Computed values

Formula  System  Functional  Remark  Quadrupole coupling C_Q of ¹¹⁵In [MHz]  Field-gradient asymmetry η
amorphous InGaZnO4 of low density (5.53 g/cm³)  In atom (bonded to 5 O and 1 H; to 6 O without the defect; 2.20 Å from the defect) at an O vacancy holding two H (charge +2; as one H on metal and a hydroxyl; the missing O was bonded to 1 In and 2 Ga; nearest metals Ga at 1.7 Å, In at 2.2 Å, Ga at 2.5 Å, Zn at 3.0 Å and Ga at 3.5 Å)  r²SCAN  such values missed their lab check, which had only other elements; a learned potential made the glass  -217  0.53